Simulation summary

crystal & symmetry & system & functional & remark & result \\
\hline
indium gallium arsenide In2GaAs3 & I-4m2, no. 119 & neutral point defect V_Ga, 30-atom supercell, referenced to the pure elements & LDA & - & E_form 3.25 eV \\
orthorhombic TiNiSi & Pnma & (001) surface, 10.4 Å film & LDA & - & electronic density of states near the Fermi level (within about 0.2 eV) 0.831 states/eV per atom \\
Hf2SiGeO8 & Cm, no. 8 & - & GGA-PBE & - & m_e* 0.76 m0 \\
hexagonal Gd2O3 & P-3m1 & (0001) surface, 5.8 Å film & GGA-PBEsol & - & surface energy γ 0.87 J/m^2 \\
Cs2NaAsO4 & P2_1/m, no. 11 & neutral point defect V_As, periodic cell with 32 atoms & GGA-PBEsol & - & total spin magnetic moment of the cell 5 μ_B; largest local spin magnetic moment μ_spin 1.209 μ_B \\
Hf2V2GeSi & P4mm, no. 99 & neutral vanadium interstitial, 24-atom supercell, referenced to the pure elements & r²SCAN & - & E_form 5.03 eV \\
Heusler Ni2MnSn & Fm-3m & (110) surface, 4.2 Å film & r²SCAN+rVV10 & doubtful: it includes the strain energy of another functional's geometry & surface energy γ 1.55 J/m^2 \\
W4Mo & C2/m & (100) surface, 6.4 Å film & GGA-PBEsol & - & computed energy gap 0.00 eV \\